CoF2 [Pa-3], neutral F vacancy, 24-atom cell; r2SCAN (remark: not the ground state); mean outward NN displacement Δr around the defect: 0.053 Å; maximum displacement of a host atom from its unrelaxed position: 0.405 Å
Pb3S2Te [P-1], neutral vacancy on the Pb sublattice (V_Pb) (next to 5 S and 1 Te), 24-atom host supercell; r2SCAN; mean outward NN displacement Δr around the defect: 0.134 Å; maximum displacement of a host atom from its unrelaxed position: 0.504 Å
Fe2Pd3Ni3 [Pmmm], neutral Ni-on-Pd antisite (next to 4 Fe, 6 Ni and 2 Pd), 32-atom cell; PBEsol; mean outward NN displacement Δr around the defect: -0.050 Å; maximum displacement of a host atom from its unrelaxed position: 0.062 Å
AuInCr4S8 [F-43m], neutral In antisite on the Cr site (In_Cr), 28-atom host supercell; r2SCAN; mean outward NN displacement Δr around the defect: 0.153 Å; maximum displacement of a host atom from its unrelaxed position: 0.195 Å
Y2RuNi [Fm-3m], neutral vacancy on the Y sublattice (V_Y), 32-atom host supercell; r2SCAN; mean outward NN displacement Δr around the defect: 0.092 Å; maximum displacement of a host atom from its unrelaxed position: 0.186 Å
ordered InP0.5Sb0.5 [P1], neutral In antisite on the Sb site (In_Sb) (site 1 of 2), 32-atom host supercell; r2SCAN; mean outward NN displacement Δr around the defect: -0.015 Å; maximum displacement of a host atom from its unrelaxed position: 0.314 Å
Ba3Ta2O7 [I4/mmm], neutral vacancy on the O sublattice (V_O) (site 3 of 3), 24-atom host supercell; r2SCAN; mean outward NN displacement Δr around the defect: -0.073 Å; maximum displacement of a host atom from its unrelaxed position: 0.139 Å
ordered IrGa0.75Al0.25 [P4/mmm], neutral Al antisite on the Ga site (Al_Ga) (site 2 of 2), 32-atom host supercell; r2SCAN; mean outward NN displacement Δr around the defect: -0.009 Å; maximum displacement of a host atom from its unrelaxed position: 0.015 Å
Ta6Ga5 [P63/mmc], neutral Ga vacancy (next to 8 Ta), 44-atom cell; r2SCAN; mean outward NN displacement Δr around the defect: -0.081 Å; maximum displacement of a host atom from its unrelaxed position: 0.210 Å
Ag12InSn3 [P4/mmm], neutral vacancy on the Ag sublattice (V_Ag) (site 2 of 5), 32-atom host supercell; r2SCAN; mean outward NN displacement Δr around the defect: -0.027 Å; maximum displacement of a host atom from its unrelaxed position: 0.046 Å
Zr3TiMoC5 [Cm], neutral Ti antisite on the Zr site (Ti_Zr) (site 3 of 3), 30-atom host supercell; PBEsol; mean outward NN displacement Δr around the defect: -0.073 Å; maximum displacement of a host atom from its unrelaxed position: 0.102 Å
Ti2MoSi2 [P4/mbm], neutral vacancy on the Mo sublattice (V_Mo), 40-atom host supercell; r2SCAN; mean outward NN displacement Δr around the defect: -0.051 Å; maximum displacement of a host atom from its unrelaxed position: 0.122 Å
CaAu7 [Fm-3m], neutral vacancy on the Au sublattice (V_Au) (next to 10 Au and 2 Ca), 32-atom host supercell; r2SCAN; mean outward NN displacement Δr around the defect: -0.074 Å; maximum displacement of a host atom from its unrelaxed position: 0.405 Å
Fe3PtNi4 [Pmmm], neutral vacancy on the Fe sublattice (V_Fe) (site 3 of 3), 32-atom host supercell; r2SCAN; mean outward NN displacement Δr around the defect: -0.051 Å; maximum displacement of a host atom from its unrelaxed position: 0.142 Å
Zr2Pt3Se10 [P-3m1], neutral Pt vacancy (site 2 of 2), 45-atom cell; r²SCAN+D3(BJ); mean outward NN displacement Δr around the defect: -0.154 Å; maximum displacement of a host atom from its unrelaxed position: 0.506 Å
Sr2CdO3 [Immm], neutral Cd-on-Sr antisite, 30-atom cell; HSE06; mean outward NN displacement Δr around the defect: -0.074 Å; maximum displacement of a host atom from its unrelaxed position: 0.088 Å
ZnGeN2 [R3m], neutral Ge-on-Zn antisite, 28-atom cell; r2SCAN; mean outward NN displacement Δr around the defect: -0.104 Å; maximum displacement of a host atom from its unrelaxed position: 0.107 Å
Nb2MoVS8 [Pmm2], neutral vacancy on the Nb sublattice (v_Nb) (site 2 of 2), 24-atom host supercell; r²SCAN+D3(BJ); mean outward NN displacement Δr around the defect: -0.084 Å; maximum displacement of a host atom from its unrelaxed position: 0.525 Å
Nb6MnAl [Pm-3], neutral Al antisite on the Nb site (Al_Nb), 32-atom host supercell; PBEsol; mean outward NN displacement Δr around the defect: -0.005 Å; maximum displacement of a host atom from its unrelaxed position: 0.061 Å
La3Pt2 [R-3], neutral Pt-on-La antisite (14-fold site), 30-atom cell; r2SCAN; mean outward NN displacement Δr around the defect: -0.077 Å; maximum displacement of a host atom from its unrelaxed position: 0.362 Å
Zr4C2SbAs [P-6m2], neutral vacancy on the Zr sublattice (V_Zr) (site 2 of 2), 32-atom host supercell; r2SCAN; mean outward NN displacement Δr around the defect: 0.144 Å; maximum displacement of a host atom from its unrelaxed position: 0.144 Å
Ca2RhIn8 [P4/mmm], neutral In vacancy (site 1 of 3), 33-atom cell; r2SCAN; mean outward NN displacement Δr around the defect: -0.049 Å; maximum displacement of a host atom from its unrelaxed position: 0.170 Å
CdZn3Se2Te2 [Amm2], neutral Se-on-Te antisite (next to 2 Cd and 2 Zn), 32-atom cell; r2SCAN; mean outward NN displacement Δr around the defect: -0.132 Å; maximum displacement of a host atom from its unrelaxed position: 0.152 Å
rorisite (CaFCl) [P4/nmm], neutral vacancy on the F sublattice (V_F), 48-atom host supercell; HSE06; mean outward NN displacement Δr around the defect: 0.022 Å; maximum displacement of a host atom from its unrelaxed position: 0.032 Å